DFT results

Formula, Space group, Functional, Result
NiRhSi2, P4mm, DFT-r2SCAN, Ni 3d orbital occupancy per atom 8.9; E_F-referenced center of mass of the occupied Ni 3d partial DOS -2.27 eV; Rh 4d orbital occupancy per atom 8.4; E_F-referenced center of mass of the occupied Rh 4d partial DOS -3.36 eV; Si 3p orbital occupancy per atom 2.7; E_F-referenced center of mass of the occupied Si 3p partial DOS -4.75 eV
C7H7N3O6, P-1, r²SCAN+rVV10, N 2p orbital occupancy per atom 3.1; mean energy of the filled nitrogen 2p states measured from the valence band edge -6.41 eV
MnFe2Ga3, Cmmm, DFT-r2SCAN, Mn 3d orbital occupancy per atom 5.8; E_F-referenced center of mass of the occupied Mn 3d partial DOS -2.55 eV; Fe 3d orbital occupancy per atom 6.8; E_F-referenced center of mass of the occupied Fe 3d partial DOS -2.71 eV; Ga 4s orbital occupancy per atom 1.1; E_F-referenced center of mass of the occupied Ga 4s partial DOS -7.53 eV
Ru5Si3, Pbam, DFT-r2SCAN, Ru 4d orbital occupancy per atom 7.4; E_F-referenced center of mass of the occupied Ru 4d partial DOS -2.77 eV; Si 3p orbital occupancy per atom 2.6; E_F-referenced center of mass of the occupied Si 3p partial DOS -4.56 eV